Simulation summary

[PET-OMat-S (machine-learned potential)] In3Al2P2Sb3 (R3m): lowest Γ-point phonon frequency excluding acoustic modes (imaginary reported as negative) = 30.56 cm⁻¹
[rSCAN] Cd2Mn2SeTe3 (P3m1): maximum local spin moment = 4.378 μ_B
[CAM-B3LYP] Al5BNP3As2 (Pm), -1% biaxial strain in the (100) plane (remark: doubtful): calculated band gap = 3.47 eV
[HSE06] CsRbCu2H4 (F-43m): D_calc = 4.595 g/cm³, mean NN distance = 2.118 Å, lattice constant a = 7.965 Å, Cs-site bond length averaged over the 20 nearest neighbours = 3.361 Å
[LDA] IrCu4Ag (P3m1), +3% uniaxial strain along [11-20]: energy relative to the unstrained structure = 5.279 meV per atom, longitudinal stress in uniaxial tension (+) or compression (−) = 4.549 GPa
[PBEsol] TmCuGe (P63mc), +1.2% uniaxial strain along [11-20]: strain averaged over the two transverse directions = -0.550 %
[r2SCAN] Fe7Al (Fm-3m) (remark: doubtful: the cell is unstable against strain in DFT): elastic tensor component C11 = 129.4 GPa, elastic tensor component C12 = 182.0 GPa, elastic tensor component C44 = 93.59 GPa
[SevenNet-0 (machine-learned potential)] Ag2MgGeS2Se2 (Fmm2): heat of formation = -0.49 eV per atom
[HSE06] CoGe2 (cobalt digermanide) (P42/mnm): atomic volume = 16.2 Å^3/atom
[LDA (VWN)] Ru4CuAl5 (P4/mmm): near-Fermi-level density of states (DOS, window half-width ≈ 0.2 eV) = 0.607 states/eV per atom
[HSE06@PBE] CsRbH2 (P4/mmm), -1.2% biaxial strain in the (110) plane: calculated minimum direct band gap = 3.830 eV
[MACE-MPA-0+D3(BJ) (machine-learned potential)] CaLa2O4 (Fd-3m): bulk elastic modulus = 90 GPa
[r2SCAN] Ni3Sb (Pm-3m): heat of formation = -0.11 eV per atom [lab value: Ni3Sb (δ, Pmmn): formation enthalpy -75.3 kJ/mol]
[PBEsol] Cr3Rh13 (Amm2), at 4 GPa (remark: doubtful): maximum local spin moment = 1.038 μ_B
[PBEsol] Zn5SnS5Se (Pm): effective mass of electrons = 0.35 m_e
[r2SCAN] MnPdNi (C2/m), at 5 GPa: near-Fermi-level density of states (DOS, window half-width ≈ 0.2 eV) = 0.499 states/eV per atom, degree of spin polarisation around EF = -44.33 %, maximum local spin moment = 3.870 μ_B
[vdW-DF2] AgSb2Br12 (P-1): heat of formation = -0.57 eV per atom
[MN15-L] Se2S (P21), -2.4% biaxial strain in the (001) plane: direction-averaged hole mass mh (harmonic mean) = 1.088 m_e
[LDA (VWN)] MnCo2Al2Ga2 (F222): calculated band gap = 0.00 eV
[SevenNet-l3i5 (machine-learned potential)] Co2FeNiS6 (R3), +0.75% uniaxial strain along [0001]: atomic volume = 14.2 Å^3/atom
[HSE06+D3(BJ)] CdI2-type zirconium(IV) telluride, -2% uniaxial strain along [11-20]: near-Fermi-level density of states (DOS, window half-width ≈ 0.2 eV) = 0.159 states/eV per atom, mean magnitude of the group velocity on the Fermi surface = 4.520 10⁵ m/s
[r2SCAN] Ta3Fe (Pm-3n): D_calc = 15.46 g/cm³, mean NN distance = 2.599 Å, lattice constant a = 5.048 Å, Ta-site bond length averaged over the 14 nearest neighbours = 2.933 Å
[r2SCAN] PoSe3 (Im-3m): lattice constant a = 5.920 Å, D_calc = 7.138 g/cm³, mean NN distance = 2.960 Å, shortest Se–neighbor distance in the first coordination shell = 2.960 Å, maximum distance from Se to its first-shell neighbors = 2.960 Å
[r2SCAN] YSeH (P-6m2): strong optical absorption onset E_onset at 10 μm⁻¹ = 3.339 eV, reflectance (589 nm) = 26.01 %, RI at 589 nm = 3.082, k at 589 nm = 0.000, RI at 193 nm = 1.891, k at 193 nm = 2.323
[LAK] SrPb2SnTe3S (Pm), -1% uniaxial strain along [100]: direction-averaged hole mass mh (harmonic mean) = 0.145 m_e
[PBEsol+SOC] Co3CuAl2 (P3m1), at 6 GPa (remark: doubtful): near-Fermi-level density of states (DOS, window half-width ≈ 0.2 eV) = 0.944 states/eV per atom, maximum local spin moment = 1.125 μ_B, maximum magnitude of the site-projected orbital moment = 0.050 μ_B
[PET-OMat-S (machine-learned potential)] VAu3 (Pm-3m): bulk elastic modulus = 121 GPa
[PBEsol] LiSc2Ni (P4/mmm): atomic volume = 18.4 Å^3/atom
[r2SCAN] Re2S2TeSe (Imm2): lattice constant a = 6.937 Å, b lattice parameter = 7.150 Å, lattice parameter c = 9.853 Å, D_calc = 8.741 g/cm³, mean NN distance = 2.457 Å
[PBEsol+DMFT] CoNiB2 (Amm2): max. long-lived d moment (PM state) = 0.168 μ_B, maximum instantaneous local moment of a d shell = 1.409 μ_B, m*/m_band = 1.306
[PET-OMat-S (machine-learned potential)] Pd2PSb2Cl (P21): heat of formation = -0.37 eV per atom
[HSE06] Sc4Hf2TlIn (P4/mmm), +0.75% biaxial strain in the (001) plane: near-Fermi-level density of states (DOS, window half-width ≈ 0.4 eV) = 0.774 states/eV per atom, energy relative to the unstrained structure = 0.545 meV per atom, mean in-plane stress (negative in compression) = 0.500 GPa